Computed values

compound & space group & method & result \\
\hline
NaLiPuBr6 & P-31c & r²SCAN+rVV10 & energy above hull 4 meV/atom; cohesive energy 3.37 eV/atom; density 4.68 g/cm³; formation energy with spin-orbit coupling -1.680 eV/atom \\
RbBaRhF6 & F-43m & r²SCAN & energy above hull 0.0 meV/atom; cohesive energy 4.44 eV/atom; density 5.20 g/cm³ \\